Calculated properties

Crystal	Symmetry	System	Theory	Remark	Result
monoclinic GeSi2	P21/m	neutral Ge vacancy (V_Ge) (next to 2 Ge and 2 Si), supercell of 48 atoms	LDA	doubtful	total spin moment ms of the cell 0.213 μ_B; largest local spin magnetic moment μ_spin 0.020 μ_B
(010) monoclinic Cu2CdSiSe3Te surface	Cm	film 8.2 angstroms in thickness	SOGGA	-	electron affinity 3.9 eV